{"compound": "potassium sodium thallium oxide K₂Na₃TlO₄", "space_group": "P2₁/m", "method": "r²SCAN", "total magnetic moment per atom [μ_B/atom]": 0.0}
{"compound": "gallium chromium selenide GaCrSe₂", "space_group": "R3̄m", "method": "r²SCAN+rVV10", "remark": "the magnetic order is undecided", "total magnetic moment per atom [μ_B/atom]": 0.0}
{"compound": "RbBF₄", "space_group": "P4̄3m", "method": "GGA-PBE", "total magnetic moment per atom [μ_B/atom]": 0.0}
{"compound": "MgVB₂O₆", "space_group": "R3̄", "method": "r²SCAN+U", "total magnetic moment per atom [μ_B/atom]": 0.1}
{"compound": "trechmannite (AgAsS₂)", "method": "r²SCANh", "total magnetic moment per atom [μ_B/atom]": 0.0}
{"compound": "BiMgO2Br", "space_group": "P4mm", "method": "optB86b-vdW", "total magnetic moment per atom [μ_B/atom]": 0.0}
{"compound": "zinc-blende HgS", "method": "r²SCAN", "total magnetic moment per atom [μ_B/atom]": 0.0}
{"compound": "Chevrel phase Mo₆HoS₈", "method": "r²SCAN", "remark": "4f moments left out", "total magnetic moment per atom [μ_B/atom]": 0.0}
{"compound": "barium lanthanum silver telluride BaLaAgTe₃", "space_group": "Cmcm", "method": "r²SCAN+rVV10", "total magnetic moment per atom [μ_B/atom]": 0.0}
{"compound": "strontium chromium uranium oxide Sr₂CrUO₆", "space_group": "P2₁/c", "method": "r²SCAN", "total magnetic moment per atom [μ_B/atom]": 0.0}
{"compound": "cubic ZrSrO₃", "method": "r²SCAN", "total magnetic moment per atom [μ_B/atom]": 0.0}
{"compound": "potassium nickel aluminum arsenide KNi₅AlAs₂", "space_group": "P4/mmm", "method": "r²SCAN", "total magnetic moment per atom [μ_B/atom]": 0.0}
{"compound": "MnGeO₄", "space_group": "I4₁md", "method": "r²SCAN+U", "total magnetic moment per atom [μ_B/atom]": 0.0}
{"compound": "cubic perovskite CsCaF3", "space_group": "Pm-3m", "method": "r²SCAN0", "total magnetic moment per atom [μ_B/atom]": 0.0}
{"compound": "copper manganese fluoride CuMn₂F₆", "space_group": "P1", "method": "r²SCAN+U", "total magnetic moment per atom [μ_B/atom]": 0.4}
{"compound": "cobalt hydride Co₆H", "space_group": "R3̄", "method": "r²SCAN", "total magnetic moment per atom [μ_B/atom]": 1.5}